Computed values

LDA+SOC predicts that Cu$_2$AgMg (I$\bar{4}$m2, no. 119) has a density of states within about 0.2 eV of the Fermi level of 0.299 states/eV per atom and a mean Fermi velocity of 11.40 10⁵ m/s.
r2SCAN+rVV10 predicts that InZr$_4$AgC$_2$ (P$\bar{6}$m2, no. 187) has a density of states within about 0.2 eV of the Fermi level of 0.607 states/eV per atom.
AM05 gives Heusler SnPd$_2$Y (at 5 GPa) a density of states within about 0.2 eV of the Fermi level of 0.502 states/eV per atom and a mean Fermi velocity of 5.029 10⁵ m/s.
HSEsol+SOC gives Al$_3$WTi$_2$ (Cmmm, no. 65) a density of states within about 0.2 eV of the Fermi level of 0.551 states/eV per atom.